Relaxed structures from a DFT study of BF3 adsorbed on GaN(0001), with NH2 on three in four of the top Ga atoms and NH3 on the rest

They can include metastable forms and reference structures, such as a clean host or a free molecule. Learned potentials proposed many of the starting structures, and made any amorphous part.

A slab (BF3Ga48H36N60), relaxed in r2SCAN+rVV10 with the first 57 atoms held:
148
Lattice="11.0056 0 0 -5.5028 9.5311 0 0 0 29" pbc="T T F"
H 1.828 0.011 5
H -0.904 1.588 5
H 1.828 3.165 5
H 7.331 3.188 5
H 4.598 4.766 5
H 7.33 6.342 5
H 1.827 6.365 5
H -0.904 7.942 5
H 1.828 9.52 5
N 7.339 0.003 6.02
N 4.586 1.588 5.954
N 10.085 1.588 6.02
N 1.836 3.18 6.02
N 7.339 3.174 6.02
N -0.917 4.766 5.954
N 4.582 4.766 6.02
N -3.667 6.357 6.02
N 1.836 6.351 6.02
N -0.921 7.942 6.02
N 4.586 7.943 5.954
N -3.667 9.528 6.02
Ga 3.708 0.068 6.603
Ga 0.917 1.588 6.64
Ga 6.341 1.589 6.604
Ga 3.708 3.109 6.603
Ga -1.795 3.245 6.604
Ga 0.839 4.766 6.603
Ga 6.42 4.766 6.64
Ga -1.795 6.286 6.603
Ga 3.708 6.422 6.603
Ga 0.917 7.943 6.64
Ga 6.342 7.943 6.603
Ga 3.708 9.463 6.604
N 3.668 0 8.56
N 9.171 0 8.56
N 0.917 1.589 8.56
N 6.42 1.589 8.56
N -1.834 3.177 8.56
N 3.668 3.177 8.56
N 0.917 4.766 8.56
N 6.42 4.766 8.56
N -1.834 6.354 8.56
N 3.668 6.354 8.56
N -4.586 7.943 8.56
N 0.917 7.943 8.56
Ga 1.834 0 9.198
Ga 7.337 0 9.198
Ga -0.917 1.589 9.198
Ga 4.586 1.589 9.198
Ga 1.834 3.177 9.198
Ga 7.337 3.177 9.198
Ga -0.917 4.766 9.198
Ga 4.586 4.766 9.198
Ga -3.668 6.354 9.198
Ga 1.834 6.354 9.198
Ga -0.917 7.943 9.198
Ga 4.586 7.943 9.198
N 1.838 0.005 11.142
N 7.333 0 11.145
N -0.913 1.584 11.14
N 4.589 1.588 11.149
N 1.83 3.171 11.134
N 7.334 3.18 11.142
N -0.921 4.764 11.142
N 4.59 4.766 11.134
N 1.83 6.362 11.137
N 7.334 6.354 11.139
N -0.915 7.941 11.143
N 4.588 7.945 11.146
Ga 9.169 0.002 11.787
Ga 0.918 1.587 11.804
Ga 6.424 1.593 11.791
Ga 3.663 3.182 11.777
Ga 9.171 3.168 11.784
Ga 0.92 4.765 11.771
Ga 6.42 4.768 11.8
Ga -1.839 6.354 11.787
Ga 3.666 6.35 11.774
Ga -4.578 7.947 11.788
Ga 0.914 7.945 11.803
Ga -1.832 9.527 11.794
N 0.917 1.586 13.74
N 3.661 3.187 13.711
N 9.174 3.16 13.723
N 0.921 4.765 13.704
N 6.418 4.772 13.733
N -1.842 6.348 13.733
N 3.663 6.349 13.71
N -4.578 7.956 13.734
N 0.916 7.951 13.749
N -1.823 9.528 13.743
N 3.653 9.53 13.739
N 6.427 1.599 13.755
Ga 4.581 1.605 14.309
Ga -0.911 4.755 14.296
Ga 4.584 7.932 14.293
Ga 1.845 0.013 14.407
Ga 7.316 0.011 14.369
Ga -0.908 1.584 14.403
Ga 1.828 3.182 14.389
Ga 7.35 3.205 14.41
Ga 4.584 4.768 14.38
Ga 1.833 6.344 14.379
Ga 7.327 6.356 14.399
Ga -0.918 7.925 14.407
N 2.028 0.16 16.299
N 10.162 1.366 16.301
N 4.512 1.785 16.281
N 1.69 3.203 16.294
N 7.463 3.393 16.287
N -0.852 4.661 16.275
N 4.604 4.671 16.29
N 7.142 6.397 16.298
N 1.885 6.471 16.275
N -0.856 7.689 16.285
N 4.658 7.827 16.288
H 8.6 0.115 16.362
H 2.161 8.316 16.387
N 2.116 9.351 16.358
H 4.552 2.808 16.491
H -0.021 4.095 16.539
H 5.483 7.244 16.521
H 3.602 1.409 16.576
H 1.82 2.236 16.597
H -1.738 4.231 16.589
H 5.406 5.211 16.612
H -0.752 5.61 16.644
H 0.965 6.813 16.569
H -0.011 1.822 16.661
H 2.464 3.693 16.73
H 6.578 3.711 16.669
H 3.812 5.153 16.702
H -3.542 7.246 16.744
H -1.737 7.378 16.674
H 3.81 7.385 16.662
H 4.761 8.773 16.674
H -2.771 9.067 16.677
H 5.222 1.302 16.83
H 9.413 1.799 16.831
H 7.649 2.545 16.81
H 1.972 5.583 16.756
H 7.55 5.598 16.773
H 1.189 0.075 16.861
H -0.498 8.423 16.885
B 7.243 0.113 17.892
F 5.848 0.111 18.068
F 7.751 1.359 18.25
F 2.327 8.641 18.632
